DFT results

Within r²SCAN, ZrIr4Zn2Sn (P4/mmm) is found to have a density of electronic states at ε_F of 0.25 per eV per atom.
Within r²SCAN, Y2FeNiAl4 (Amm2) is found to have a density of electronic states at ε_F of 0.57 per eV per atom.
Sc3CoSn (P63/mmc) was studied in r²SCAN, where its density of electronic states at ε_F equals 0.27 per eV per atom.
Within r²SCAN, TaCo4Al3 (I4/mmm) is found to have a density of electronic states at ε_F of 0.25 per eV per atom.
Within r²SCAN, Hf2TaFe (P4/mmm) is found to have a density of electronic states at ε_F of 0.75 per eV per atom.
Within r²SCAN+rVV10, Ti2Se2S (R-3m) is found to have a density of electronic states at ε_F of 0.40 per eV per atom.
Zr3CoAl3Si2 (P-62m) was studied in r²SCAN, where its density of electronic states at ε_F equals 0.44 per eV per atom.
Within r²SCAN, B2 TiCu (Pm-3m) is found to have a density of electronic states at ε_F of 0.42 per eV per atom.
LaNi5Si2 (Immm) was studied in r²SCAN, where its density of electronic states at ε_F equals 0.51 per eV per atom.
HfTaSb (I4/mmm) was studied in r²SCAN, where its density of electronic states at ε_F equals 0.40 per eV per atom.
La2Ir4ZnSi3 (P-4m2) was studied in r²SCAN, where its density of electronic states at ε_F equals 0.62 per eV per atom.
Ta6Cr5Ru (Immm) was studied in r²SCAN, where its density of electronic states at ε_F equals 0.64 per eV per atom.
Within r²SCAN, G-phase Sc6Ni16Ge7 is found to have a density of electronic states at ε_F of 0.66 per eV per atom.
Within r²SCAN, LiCrAsO (Pmma) is found to have a density of electronic states at ε_F of 0.10 per eV per atom.
Y6Ge2C (P21/c) was studied in r²SCAN, where its density of electronic states at ε_F equals 0.59 per eV per atom.
Ni2PdCu3 (R-3m) was studied in r²SCAN, where its density of electronic states at ε_F equals 0.69 per eV per atom.